Calculated properties

Formula	Symmetry	System	Theory	Remark	Result
diamond cubic Si	Fd-3m	Pt on Si's site next to interstitial O, in its lowest form at each charge	r2SCAN meta-GGA	-	relaxation volume ΔV_rel of the 0 charge state 9.8 Å^3; lowest (most negative or least positive) strain derivative of the formation energy among defect orientations, (001) biaxial tension, q = 0 -140 meV/%; max. slope of formation energy vs. (001) biaxial tensile strain across orientational variants of the defect, charge 0 55 meV/%; dE_f/dε for uniaxial stress ∥ [110] (ε > 0 in tension, q = 0, min. over orientations) -145 meV/%; dE_f/dε for uniaxial stress ∥ [110] (ε > 0 in tension, q = 0, max. over orientations) 81 meV/%
polar orthorhombic HfO2	No. 29	F–La complex (F_O–La_Hf), in its lowest form at each charge	DD-r2SCAN	not checked against measurements	relaxation volume for q = -2, EF at the VBM 16.4 Å^3; relaxation volume in charge state -2 with the Fermi level at the conduction band minimum 12.8 Å^3; dE_f/dε_∥ ((001) biaxial strain, tension positive, charge state -2, EF = E_VBM) -216 meV/%; strain coefficient of the formation energy for uniaxial stress along [100], tension positive, charge state q = -2, EF = VBM -53 meV/%
α-quartz SiO2	No. 154	Hf–K complex (Hf_Si–K_i), in its lowest form at each charge	HSE06 hybrid DFT	depends on the cell's size; not checked against measurements	relaxation volume for q = +1, EF at the VBM 50.7 Å^3; relaxation volume in charge state +1 with the Fermi level at the conduction band minimum 67.5 Å^3; dE_f/dε_∥ ((001) biaxial strain, tension positive, charge state +1, EF = E_VBM) -205 meV/%; rate of change of the formation energy with uniaxial-stress tensile strain along [100], q = +1, Fermi energy at the valence band edge, lowest value over orientations -144 meV/%; formation energy change per unit tensile strain under [100] uniaxial stress, highest value over orientations, q = +1, EF at the valence band maximum -31 meV/%
4H-SiC	-	Mg–S complex (Mg_Si–S_C), in its lowest form at each charge	HSE06 hybrid DFT	not checked against measurements	relaxation volume ΔV_rel of the 0 charge state 15.4 Å^3; dE_f/dε for biaxial strain in the (001) plane, tension positive, q = 0 -489 meV/%; ∂E_form/∂ε for [100] uniaxial loading with free lateral relaxation, tensile strain positive, charge 0 -193 meV/%
alpha-Al2O3	R-3c	Hf on Al's site next to La on Al's site, in its lowest form at each charge	r2SCAN meta-GGA	not checked against measurements	relaxation volume for q = +1, EF at the VBM 28.8 Å^3; relaxation volume in charge state +1 with the Fermi level at the conduction band minimum 36.7 Å^3; dE_f/dε_∥ ((001) biaxial strain, tension positive, charge state +1, EF = E_VBM) -815 meV/%; strain coefficient of the formation energy for uniaxial stress along [100], tension positive, charge state q = +1, EF = VBM -288 meV/%
zircon-type HfSiO4	-	Al at an interstitial site (Al_i), in the lowest form on its migration path	r2SCAN meta-GGA	a rival form or path lies close; not checked against measurements	relaxation volume for q = +1, EF at the VBM 12.3 Å^3; relaxation volume in charge state +1 with the Fermi level at the conduction band minimum 16.3 Å^3
AlN	-	Ga–N complex (Ga_Al–N_i), in its lowest form at each charge	DD-r2SCAN	not checked against measurements	relaxation volume for q = +2, EF at the VBM 14.1 Å^3; relaxation volume in charge state +2 with the Fermi level at the conduction band minimum 28.1 Å^3; dE_f/dε_∥ ((001) biaxial strain, tension positive, charge state +2, EF = E_VBM) -40 meV/%; rate of change of the formation energy with uniaxial-stress tensile strain along [100], q = +2, Fermi energy at the valence band edge, lowest value over orientations -21 meV/%; formation energy change per unit tensile strain under [100] uniaxial stress, highest value over orientations, q = +2, EF at the valence band maximum -5 meV/%